DFT results

FeRuPt$_{4}$Ni$_{4}$ (P4mm) (+1.5% isotropic strain within the (110) plane) was studied in HSEsol, where its magnetic moment per atom equals 0.85 μB/atom.
Within PBEsol+SOC, CrB$_{2}$ (Cmmm) (ferromagnetic alignment) is found to have a magnetic moment per atom of 0.25 μB/atom.
PdNi$_{2}$ (P$\bar{3}$m1) (+1.5% biaxial strain in (0001), no Poisson relaxation) was studied in PBEsol, where its magnetic moment per atom equals 0.57 μB/atom.
Within HSE06, Sr$_{3}$MnN$_{3}$ (Cmcm) is found to have a magnetic moment per atom of 0.00 μB/atom.
Within HSE06, WCrPt$_{6}$ (Pmm2) is found to have a magnetic moment per atom of 0.00 μB/atom.
Within HSE06, Co$_{4}$AgNi (P$\bar{6}$m2) is found to have a magnetic moment per atom of 1.56 μB/atom.
Within PBEsol, cubic Sr₂ScRuO₆ (No. 225) (remark: not the ground state) is found to have a magnetic moment per atom of 0.25 μB/atom.
Within r2SCAN+rVV10, CeCoSi (P4/nmm) (+0.75% [001] uniaxial strain) is found to have a magnetic moment per atom of 0.42 μB/atom.
Within HSE06, Hf3Zr2MnGaSb2 (Amm2) (spins alternating (001) planes) is found to have a magnetic moment per atom of 0.00 μB/atom.
Within PBEsol, Fe$_{7}$Cu (Fm$\bar{3}$m) (remark: doubtful) is found to have a magnetic moment per atom of 0.89 μB/atom.
Y$_{2}$Ir$_{2}$Co (Immm) was studied in TPSS, where its magnetic moment per atom equals 0.32 μB/atom.
Within r2SCAN+rVV10, MnAl$_{2}$TiO$_{6}$ (R3) (+1% biaxial strain in (0001), no Poisson relaxation) (remark: not the ground state) is found to have a magnetic moment per atom of 0.50 μB/atom.
ordered Mg$_{0.5}$Cd$_{0.5}$Mn$_{2}$SSe$_{2}$ (P1) was studied in r²SCAN (remark: not the ground state), where its magnetic moment per atom equals 1.67 μB/atom.
Within LDA, VTe2 (Pa-3) is found to have a magnetic moment per atom of 0.92 μB/atom.
SrFeAl$_{2}$ (P2$_{1}$/m) was studied in r²SCAN, where its magnetic moment per atom equals 0.00 μB/atom.
Within PBEsol, Mn$_{4}$Co$_{8}$Pb$_{3}$Si (R$\bar{3}$m) is found to have a magnetic moment per atom of 1.26 μB/atom.